DFT results

[DD-PBE0 on HSE06 geometries] Si, Se–vacancy pair, charge -1, spin 1/2, about Cs symmetry, nucleus: Si with 4 Si at 2.36 to 2.40 Å, 4.12 Å from the atom with the most spin, mean of 2 alike (remark: sensitive to the k-mesh): net spin on the atom (in its Voronoi cell) = 0.033 electrons
[PBEsol on HSE06 geometries] 4H-SiC, Zn-for-Si substitution, 4H polytype, charge -1, spin 1/2, on the hexagonal site of Si, about Cs symmetry, nucleus: Si with 4 C at 1.86 to 1.90 Å, 1.86 Å from the atom with the most spin, mean of 2 alike (remark: a mean over unlike nuclei or directions): net spin on the atom (in its Voronoi cell) = 0.009 electrons